DFT results

Task: estimate the r2SCAN meta-GGA result for Y2Co3RuSi4 [P-4m2, tetragonal].
Answer: net spin moment 0.08 μB per atom

Q: What does HSE06 hybrid DFT give for PrSCl [P4/nmm, tetragonal]?
A: The computed VBM–CBM gap is 1.71 eV.

Q: What does DD-PBE0 give for Zn2SeS [P-4m2, tetragonal] (1:1 superlattice)?
A: The computed VBM–CBM gap is 2.75 eV.

Q: What does TPSS give for Cs2LaScCd2S6 [C2/m, monoclinic] (1:1 superlattice) (remark: doubtful)?
A: The electron effective mass is 1.27 m_0.

Q: What does DFT-LDA give for TiCo2Cu [P4/mmm, tetragonal]?
A: The net spin moment is 0.15 μB per atom.

Q: What does DFT-LDA give for NbMo2Co3 [P-6m2, hexagonal]?
A: The DOS within ~0.4 eV of EF is 1.190 states/eV per atom, the electron spin polarization in an energy window around EF is -6.57 % and the highest spin moment of any atom is 0.441 Bohr magnetons.

Task: estimate the r2SCAN meta-GGA result for AgAuZnGeTe4 [P2, monoclinic] (2:2 superlattice).
Answer: D_calc 6.557 g/cm³, average nearest-neighbour interatomic distance 2.668 Å, a 6.292 Å, unit-cell edge length b 12.19 Å, unit-cell parameter c 6.296 Å and angle between the a and c axes of the conventional cell 90.00 degrees

Task: estimate the DFT (PBEsol) result for MnCu4ZnGa2 [P4/mmm, tetragonal].
Answer: a 3.795 Å, unit-cell parameter c 6.954 Å, D_calc 8.519 g/cm³, average nearest-neighbour interatomic distance 2.567 Å and mean bond length at the Ga site for 12-fold coordination 2.610 Å

Q: What does DFT (PBEsol) give for BaCaPb [Pnma, orthorhombic]?
A: The E_form is -0.63 eV per atom.

Q: What does r2SCAN+D3(BJ) give for 3R-NbS2 [R3m, rhombohedral]?
A: The C33 is 51.07 GPa, the C44 is 10.64 GPa and the ν (Hill average) is 0.270.

Task: estimate the DFT (PBEsol) result for ZnCdC2N4 [R-3m, rhombohedral] (2:2 superlattice).
Answer: atomic volume 11.8 Å^3/atom

Q: What does OFR2 give for KFeO3 [Pm-3m, cubic]?
A: The DOS within ~0.4 eV of EF is 0.398 states/eV per atom, the electron spin polarization in an energy window around EF is -52.47 % and the highest spin moment of any atom is 2.584 Bohr magnetons.